Simulation summary

trigonal Mg<sub>2</sub>Hg<sub>6</sub>S<sub>5</sub>Se<sub>3</sub> (P3m1, No. 156), under biaxial strain of -2.4% in the (11-20) plane by BEEF-vdW => mean atomic volume 27.5 Å^3/atom